A Naᵢ center in CsNaTe (P4/nmm, #129) (in the growth limit that most favours this defect) was studied in r²SCAN+rVV10 with HSE06 band edges, where its formation energy in the +1 charge state with the Fermi level at the valence band maximum equals -1.25 eV and its formation energy in the 0 charge state with the Fermi level at the valence band maximum equals 1.58 eV.
Within r2SCAN, a randomly mixed alloy of FeₓMn₁₋ₓPd (x = 0.5) (P4/mmm, #123) is found to have an E_f of -0.26 eV per atom.
A (011) slab of orthorhombic lanthanum gallium oxide (Pnma, #62) (outermost layer half a plane of O, subsurface half a plane of Ga, half a plane of O and LaO) was studied in r2SCAN, where its computed surface band gap equals 3.44 eV.
Within r²SCAN with HSE06 band edges, a La_Na center in NaLaGa₄S₈ (Fddd, #70) (in the growth limit that most favours this defect) (remark: further charges may be stable) is found to have a formation energy in the +2 charge state with the Fermi level at the valence band maximum of -3.53 eV.
A V_H center in Cd(HF)(AsF₆)₂ (P2₁/c, #14) was studied in r²SCAN with HSE06 band edges, where its zero-phonon line energy E_ZPL for capture of an electron by the defect with charge 0 equals 3.59 eV, its E_rel (e⁻ capture at q = 0) equals 2.24 eV, its mean phonon energy of the q → q − 1 electron-capture transition with q = 0 equals 51 meV, its Huang–Rhys factor S (lower bound, electron capture, q = 0) equals 44.0, its classical energy barrier to non-radiative electron capture by the defect in charge state 0 equals 0.20 eV and its free-to-bound emission peak (radiative electron capture, initial q = 0) equals 1.35 eV.
Within r²SCAN+rVV10, a (001) slab of Ta₂Se (P4/nmm, #129) (outermost layer Se, subsurface Ta) is found to have a workfunction of 3.75 eV.
Within HSE06, a N_O center in Pb₃ZrTi₂O₉ (Cm, #8) (4b position, fractional coordinates 0.2, 0.25, -0.03) is found to have a (+3/+2) defect level above the top of the valence band of 0.29 eV, a (+3/+2) defect level below the bottom of the conduction band of 3.09 eV, a (+2/-1) defect level above the top of the valence band of 0.98 eV and a (+2/-1) defect level below the bottom of the conduction band of 2.40 eV.
Within r2SCAN, a (001) slab of Co₃Ga₂Ge₂ (Immm, #71) (outermost layer Ge, subsurface Co) is found to have a workfunction of 4.55 eV.